First-principles data

Compound, Symmetry, Theory, Remark, Result
BaMg₂Si₂, "I4/mmm, #139", HSE06 + spin-orbit coupling, -, ratio of electrical conductivity to relaxation time at room temperature without doping 76 ×10¹⁸ per Ω m s; ratio of electrical conductivity to relaxation time at 600 K without doping 78 ×10¹⁸ per Ω m s; ratio of electrical conductivity to relaxation time at 900 K without doping 84 ×10¹⁸ per Ω m s
Ca₂GaGeP, "P2₁/m, #11", HSE06 + spin-orbit coupling, -, "σ/τ (no doping, third principal direction, T = 300 K) 0.0014 ×10¹⁸ per Ω m s; σ/τ (no doping, third principal direction, T = 600 K) 0.096 ×10¹⁸ per Ω m s; σ/τ (no doping, third principal direction, T = 900 K) 0.46 ×10¹⁸ per Ω m s"
ScNbIr2Sb2, Pmn21, HSE06 + spin-orbit coupling, -, ratio of electrical conductivity to relaxation time at 600 K without doping 0.00054 ×10¹⁸ per Ω m s; ratio of electrical conductivity to relaxation time at 900 K without doping 0.021 ×10¹⁸ per Ω m s
AgIn5Te8, P-42m, r2SCAN + spin-orbit coupling, "The undoped crystal's own electrons and holes change the coefficient by 10 μV/K or more up to 10¹⁸ per cm³ at 600 K and up to 10¹⁹ at 900 K, and the second set's often at heavier doping and lower temperature too. Those values, of which some even have their sign reversed, hang on the gap, and on giving electrons and holes the same relaxation time. r2SCAN usually makes a gap too narrow. HSE06 gives these bands a gap of 0.90 eV", ratio of electrical conductivity to relaxation time at room temperature without doping 9.1e-06 ×10¹⁸ per Ω m s; ratio of electrical conductivity to relaxation time at 600 K without doping 0.011 ×10¹⁸ per Ω m s; ratio of electrical conductivity to relaxation time at 900 K without doping 0.16 ×10¹⁸ per Ω m s
Bi4SnS7, P-3m1, r2SCAN + spin-orbit coupling, "The undoped crystal's own electrons and holes change the coefficient by 10 μV/K or more up to 10¹⁸ per cm³ at 300 K, up to 10²⁰ at 600 K and up to 10²⁰ at 900 K, and the second set's often at heavier doping and lower temperature too. Those values, of which some even have their sign reversed, hang on the gap, and on giving electrons and holes the same relaxation time. r2SCAN usually makes a gap too narrow. HSE06 gives these bands a gap of 0.50 eV", σaa/τ at zero doping and T = 300 K 0.037 ×10¹⁸ per Ω m s; σaa/τ at zero doping and T = 600 K 1.1 ×10¹⁸ per Ω m s; σaa/τ at zero doping and T = 900 K 3.4 ×10¹⁸ per Ω m s
Ag₂HgGeS₄, "Pc, #7", r2SCAN + spin-orbit coupling, "The undoped crystal's own electrons and holes change the coefficient by 10 μV/K or more up to 10¹⁹ per cm³ at 900 K, and the second set's often at heavier doping and lower temperature too. Those values hang on the gap, and on giving electrons and holes the same relaxation time. r2SCAN usually makes a gap too narrow. HSE06 gives these bands a gap of 1.54 eV", "relaxation-time-normalized electrical conductivity of the undoped crystal along its most conductive axis at 600 K 0.0014 ×10¹⁸ per Ω m s; relaxation-time-normalized electrical conductivity of the undoped crystal along its most conductive axis at 900 K 0.043 ×10¹⁸ per Ω m s; undoped σ/τ along the second-best conducting axis at 600 K 0.0013 ×10¹⁸ per Ω m s; undoped σ/τ along the second-best conducting axis at 900 K 0.039 ×10¹⁸ per Ω m s; σ/τ (no doping, third principal direction, T = 600 K) 0.0012 ×10¹⁸ per Ω m s; σ/τ (no doping, third principal direction, T = 900 K) 0.038 ×10¹⁸ per Ω m s"
Sr₂CaP₂, "Cmc2₁, #36", r2SCAN + spin-orbit coupling, -, ratio of electrical conductivity to relaxation time at 900 K without doping 0.00013 ×10¹⁸ per Ω m s
tetradymite (Bi₂Te₂S), -, r2SCAN + spin-orbit coupling, "The undoped crystal's own electrons and holes change the coefficient by 10 μV/K or more up to 10¹⁸ per cm³ at 300 K, up to 10¹⁹ at 600 K and up to 10²⁰ at 900 K, and the second set's often at heavier doping and lower temperature too. Those values, of which some even have their sign reversed, hang on the gap, and on giving electrons and holes the same relaxation time. r2SCAN usually makes a gap too narrow. HSE06 gives these bands a gap of 0.18 eV", ratio of electrical conductivity to relaxation time at room temperature without doping 0.049 ×10¹⁸ per Ω m s; ratio of electrical conductivity to relaxation time at 600 K without doping 0.77 ×10¹⁸ per Ω m s; ratio of electrical conductivity to relaxation time at 900 K without doping 2.5 ×10¹⁸ per Ω m s
SrCa3Sn2, Pmc21, r2SCAN + spin-orbit coupling, "The undoped crystal's own electrons and holes change the coefficient by 10 μV/K or more up to 10¹⁸ per cm³ at 600 K and up to 10¹⁹ at 900 K, and the second set's often at heavier doping and lower temperature too. Those values, of which some even have their sign reversed, hang on the gap, and on giving electrons and holes the same relaxation time. r2SCAN usually makes a gap too narrow. HSE06 gives these bands a gap of 0.57 eV", σaa/τ at zero doping and T = 300 K 0.00023 ×10¹⁸ per Ω m s; σaa/τ at zero doping and T = 600 K 0.062 ×10¹⁸ per Ω m s; σaa/τ at zero doping and T = 900 K 0.51 ×10¹⁸ per Ω m s; ratio of b-axis electrical conductivity to relaxation time at room temperature without doping 5.6e-05 ×10¹⁸ per Ω m s; ratio of b-axis electrical conductivity to relaxation time at 600 K without doping 0.020 ×10¹⁸ per Ω m s; ratio of b-axis electrical conductivity to relaxation time at 900 K without doping 0.19 ×10¹⁸ per Ω m s
NbO₂, "C2/m, #12", r2SCAN + spin-orbit coupling, "The undoped crystal's own electrons and holes change the coefficient by 10 μV/K or more up to 10²¹ per cm³ at 300 K, up to 10²¹ at 600 K and up to 10²¹ at 900 K, and the second set's often at heavier doping and lower temperature too. Those values, of which some even have their sign reversed, hang on the overlap, and on giving electrons and holes the same relaxation time. r2SCAN can close a real gap. HSE06 gives these bands a gap of 0.33 eV", "σ/τ (no doping, third principal direction, T = 300 K) 2.1 ×10¹⁸ per Ω m s; σ/τ (no doping, third principal direction, T = 600 K) 3.9 ×10¹⁸ per Ω m s; σ/τ (no doping, third principal direction, T = 900 K) 5.4 ×10¹⁸ per Ω m s"
TlTmSe2, R-3m, HSE, -, ratio of electrical conductivity to relaxation time at 900 K without doping 0.00050 ×10¹⁸ per Ω m s
molybdenite (MoS₂), "P6₃/mmc, #194", HSE06 + spin-orbit coupling, -, σaa/τ at zero doping and T = 900 K 0.0018 ×10¹⁸ per Ω m s; undoped conductivity σ along lattice vector c divided by scattering time τ at 900 K 0.0010 ×10¹⁸ per Ω m s